Calculated properties

ScCdCuTl2Te4 (space group #8) | AMSET without the carriers' screening of phonons (r2SCAN's bands fitted to HSE06's, with spin-orbit coupling) | POP share of the total hole scattering rate at 600 K (pure crystal): 97 % | p-type power factor anisotropy at 600 K (AMSET, best-axis peak over worst-axis value at the same doping): 11.4 | doping-optimised p-type AMSET power factor along the most favourable axis at 600 K: 13.7 μW/(cm K²) | electrical conductivity σ computed with AMSET for 10¹⁹ cm⁻³ hole doping at 600 K: 21 S/cm | μh (p = 10¹⁹ cm⁻³, 600 K, AMSET): 13 cm²/(V s)
MgAs4 (space group #92), temperature: 900, bands: hse06, carriers: electrons, doping: 19 | strained cells' stresses (r2SCAN+rVV10) | longitudinal modulus CL as entered in AMSET: 93 GPa